Computed values

Within TPSS, orthorhombic FeNi6Pt (Pmm2, No. 25) (remark: doubtful: it includes the strain energy of another functional's geometry) is found to have an energy of formation of -0.04 eV per atom.
orthorhombic MoRu3 (Pmmm, No. 47) was studied in PET-MAD-S 1.6 (machine-learned potential), where its energy of formation equals 0.09 eV per atom.
Within PET-MAD-S 1.6 (machine-learned potential), tetragonal Ge2Si (I4/mmm, No. 139) is found to have an energy of formation of 0.62 eV per atom.
Within PBE+SOC, CaMgAsCl (Pmm2) is found to have an energy of formation of -1.34 eV per atom.